Simulation summary

| Compound | Symmetry | Theory | Plasma frequency [eV] | Rms Fermi velocity [×10⁵ m/s] | Resistivity times mean free path [×10⁻¹⁶ Ω m²] | Lowest plasma frequency [eV] | Highest plasma frequency [eV] | Resistivity times mean free path along best axis [×10⁻¹⁶ Ω m²] |
|---|---|---|---|---|---|---|---|---|
| Ga2NiZr | Cmcm, orthorhombic | r2SCAN | 3.58 | 3.89 | 18.2 | 3.09 | 3.99 | 14.3 |
| Ti3RhSr4O12 | C2/m, monoclinic | r2SCAN | 1.12 | 1.33 | 64.3 | 0.89 | 1.34 | 43.3 |